Simulation summary

Calculations on Pt on C's site in 3C-SiC (F-43m) (charge +1, 1 unpaired electron) with HSE06 (remark: from a small supercell, whose images affect the defect strongly) yield a d(Pt–Si) for the 3 closest Si atoms of 2.24 Å, a Pt–Si bond-stretching force constant (3 nearest Si neighbours) of 14.8 eV/Å², an interatomic distance r(Pt–Si) to the 4th closest Si atom of 2.26 Å and a spring constant along the line from platinum to the 4th closest silicon atom of 13.6 eV/Å².